Computed values

According to r²SCAN, the (0 0 1) face of orthorhombic CaLaSi2 in Cmcm (16.4 Å film) has a DOS within ~0.2 eV of E_F of 0.471 states/eV per atom.